Calculated properties

B11C3N10 in P-6m2 / DFT (r2SCAN) / E_form: -1.11 eV per atom
Zn15SnS16 in P3m1 / r²SCANh / E_form: -0.93 eV per atom